According to DFT-r2SCAN, Ni₁₃Ir₃ [Amm2] has a bulk modulus K of 234 GPa.
At the DFT-r2SCAN level, La2PtGe3 [Pmm2] shows a computed energy gap of 0.00 eV.
According to DFT-r2SCAN, CoNiSb [P4/nmm] has an unscreened plasma frequency of 2.86 eV, an rms Fermi velocity ⟨v_F²⟩^(1/2) of 2.09 ×10⁵ m/s, a ρ·λ of 14.5 ×10⁻¹⁶ Ω m², a minimum plasma frequency of 1.85 eV, a maximum Drude plasma frequency of 3.25 eV and a figure of merit ρλ along the optimal transport axis of 11.8 ×10⁻¹⁶ Ω m².
According to DFT-r2SCAN, TiPd₉In₂ [P4/mmm] has a bulk modulus K of 170 GPa.
At the DFT-r2SCAN level, Y3Cu4Au2 [C2/m] shows an atomic volume of 19.4 A^3/atom.
According to DFT-r2SCAN, La6RhO12 [R-3] has a fully spin-polarised energy range at the top of the valence band of 0.03 eV and an onset of opposite-spin states above the bottom of the conduction band of 2.25 eV.
According to DFT-r2SCAN, Pd₉PtCu₂ [P4/mmm] has a dNN(Pd–Cu) of 2.71 angstrom, a distance between nearest palladium atoms of 2.71 angstrom and a dNN(Pd–Pt) of 2.73 angstrom.
At the DFT-r2SCAN level, Sc₂PtSi₃ [Fmmm] shows a distance between nearest silicon atoms of 2.28 angstrom, a dNN(Pt–Si) of 2.31 angstrom, a dNN(Sc–Si) of 2.94 angstrom and a dNN(Sc–Pt) of 2.97 angstrom.